Calculated properties

[the study of a defect in HSE06 (on r²SCAN+rVV10's structures)] YSiAs2F13 (space group No. 1), selenium-on-arsenic substitution: HSE06 donor transition level of the dopant below the conduction-band minimum = 4.07 eV, defect acceptor ionization energy E_A − E_V calculated with HSE06 = 3.68 eV, HSE06 energy separation between the deepest defect level and the nearest band edge = 3.35 eV
[the study of a defect in HSE06 (on r²SCAN+rVV10's structures)] rock salt calcium oxide, lanthanum-on-calcium substitution: HSE06 donor transition level of the dopant below the conduction-band minimum = 0.11 eV, HSE06 energy separation between the deepest defect level and the nearest band edge = 0.11 eV
[the study of a defect in HSE06 (on r²SCAN's structures)] scheelite-type AgTcO4 (space group I41/a), F on O's site: HSE06 donor transition level of the dopant below the conduction-band minimum = 1.04 eV, HSE06 energy separation between the deepest defect level and the nearest band edge = 1.04 eV